Calculated properties

Formula; Space group; Case; Theory; Remark; ⁶¹Ni isotropic hyperfine coupling constant a_iso [MHz]
diamond cubic Si; Fd-3m; Ni on Si's site, charge +1, spin 1/2, about C3v symmetry, nucleus: Ni with 4 Si at 2.28 to 2.29 Å, part of the defect and with the most spin; r2SCAN on HSE06 geometries; "transition-metal guests' couplings missed their lab check; sensitive to the k-mesh; much of the isotropic part may be the PAW potential's error; rough, as it's sensitive to the k-mesh; the orbital term is left out, and may be large"; 7.59